Task: estimate the HSE06-D3(BJ)//r2SCAN+rVV10 result for the etch step (*Si)(*SiH)2SiH + HBr(g) → (*Si)(*SiH)SiHBr + *SiH2 (HBr breaking the Si-Si chain bond) on Si(110) surface with each topmost Si atom bonded to one H atom (1.25 nm² supercell) (remark: r2SCAN+rVV10 missed its lab check on barriers).
Answer: activation energy E$_{a}$ with respect to the adsorbed reactant state 1.68 eV, E$_{TS}$ (relative to separated reactants) 1.48 eV, E$_{a}$ (reverse) 1.47 eV and overall activation barrier ΔE‡ (largest uphill difference between any state and a subsequent one) 1.68 eV

Q: What does HSE06-D3(BJ)//r2SCAN+rVV10 give for the reaction OH* + EtOH → OEt* + H2O (EtOH = ethanol) on methyl-functionalized amorphous SiO$_{2}$ (model of SiOCH) with 2.8 Si-CH$_{3}$/nm² and 1.4 OH/nm² (1.45 nm² surface unit cell) (remark: r2SCAN+rVV10 missed its lab check on barriers; one patch of a glass that a learned potential made; the slab may have a lower form)?
A: The reaction barrier from the adsorbed state is 1.33 eV and the apparent activation energy relative to the separated reactants is 0.55 eV.

Task: estimate the HSE06-D3(BJ)//r2SCAN+rVV10 result for the etch step (*N)SiF3 + HF(g) → *NH + SiF4(g) (HF breaking the last Si-N back bond; once the site has reacted with 2 HF) on a-Si$_{3}$N$_{4}$ (4.3 F nm⁻², 4.3 NH nm⁻²) (at the silicon atom originally bound to fluorine at 1.57, 1.58 and 1.58 Å and to nitrogen at 1.67 Å, with the 1.67 Å bond being cleaved, 1.16 nm² slab model) (remark: r2SCAN+rVV10 missed its lab check on barriers; its edge-sharing tetrahedra may be unusually reactive; one patch of a glass that a learned potential made; one site of one small amorphous model; the surface is metastable, as it has a lower form).
Answer: activation energy E$_{a}$ with respect to the adsorbed reactant state 1.00 eV, E$_{TS}$ (relative to separated reactants) 0.73 eV and E(TS) − E(adsorbed products) 1.37 eV

Task: estimate the RPBE//r2SCAN+rVV10 result for the reaction PH3(g) → PH2* + H* (dissociative adsorption; PH2 goes to the Si atom and H to the Ge atom) at neighbouring atoms of two dimers in one row (bare Si and bare Ge) on adsorbate-free Si(001)-(2×1) (surface cell area 2.36 nm²) (remark: r2SCAN+rVV10 missed its lab check on barriers; a state with two lone dangling bonds may have a lower, spin-polarized form).
Answer: energy barrier measured from the adsorbed state 0.62 eV, TS energy vs. separated reactants -0.05 eV and energy barrier of the reverse step 0.89 eV

Task: estimate the HSE06-D3(BJ)//r2SCAN+rVV10 result for the reaction Si3H8(g) + H* → Si2H5* + SiH4(g) (exchange with a surface group; the molecule's Si atom gives one of its own H atoms to the leaving group, and takes the surface's) at a surface Ge atom on Ge(110) surface with H termination (surface cell area 1.36 nm²) (remark: not checked against measurements).
Answer: energy barrier measured from the adsorbed state 1.68 eV, TS energy vs. separated reactants 1.17 eV, reverse activation barrier measured from the adsorbed final state 2.00 eV and energetic span δE, max(E$_{j}$ − E$_{i}$) with state j after state i, desorption included 1.68 eV